First-principles data

Na₄MgTeO₆ [No. 5], electron self-trapping by r2SCAN → trapping energy 0.48 eV, level below conduction band 2.06 eV, distortion energy 1.58 eV, hopping barrier 0.46 eV
phosphorus heptabromide(110) surface [No. 62], Br termination above half a plane of Br, Br, P, half a plane of Br, 2 Br and Br, from the bulk band edges by r²SCAN+rVV10 → ionization energy 6.34 eV